First-principles data

compound & functional & remark & result \\
\hline
tetragonal CuInSe$_{2}$(110)/tetragonal InGaAs$_{2}$(112) [zincblende (110)] heterostructure, coincidence cell 2 & r2SCAN+rVV10 with HSE06 band edges & not checked against measurements & ΔE$_{v}$ (CuInSe$_{2}$ relative to InGaAs$_{2}$) -0.32 eV; ΔE$_{c}$ (CuInSe$_{2}$ relative to InGaAs$_{2}$) -0.14 eV \\
cubic Ge(111)/orthorhombic Sr$_{2}$Si(100) heterostructure & r2SCAN+rVV10 with HSE06 band edges & - & ΔE$_{v}$ (Ge relative to Sr$_{2}$Si) 0.61 eV; ΔE$_{c}$ (Ge relative to Sr$_{2}$Si) 0.48 eV \\
cubic CdTe(110)/tetragonal HgCdTe$_{2}$(100) [zincblende (110)] heterostructure, coincidence cell 2 & r2SCAN+rVV10 with HSE06 band edges & not checked against measurements & ΔE$_{v}$ (CdTe relative to HgCdTe$_{2}$) -0.23 eV; ΔE$_{c}$ (CdTe relative to HgCdTe$_{2}$) 0.62 eV \\
trigonal Te(10$\bar{1}$0)/cubic CsAu(100) heterostructure & r2SCAN+rVV10 with HSE06 band edges & - & ΔE$_{v}$ (Te relative to CsAu) 0.85 eV; ΔE$_{c}$ (Te relative to CsAu) 0.19 eV \\
cubic Ge(100)/orthorhombic SrBi$_{2}$Ta$_{2}$O$_{9}$(100) heterostructure & r2SCAN+rVV10 with HSE06 band edges & - & ΔE$_{v}$ (Ge relative to SrBi$_{2}$Ta$_{2}$O$_{9}$) 3.44 eV; ΔE$_{c}$ (Ge relative to SrBi$_{2}$Ta$_{2}$O$_{9}$) 0.38 eV \\
I-42d CuInTe2(110) on I-42d CuGaTe2(110) & r2SCAN+rVV10 with HSE06 band edges & - & ΔE$_{v}$ (CuInTe$_{2}$ relative to CuGaTe$_{2}$) -0.03 eV \\
cubic PbSe(111)/rhombohedral YOF(0001) heterostructure & r2SCAN+rVV10 with HSE06 band edges & - & ΔE$_{v}$ (PbSe relative to YOF) 3.53 eV \\
rhombohedral MoS$_{2}$(0001)/cubic ScN(100) heterostructure & r2SCAN+rVV10 with HSE06 band edges & - & ΔE$_{v}$ (MoS$_{2}$ relative to ScN) -0.76 eV; ΔE$_{c}$ (MoS$_{2}$ relative to ScN) -0.28 eV \\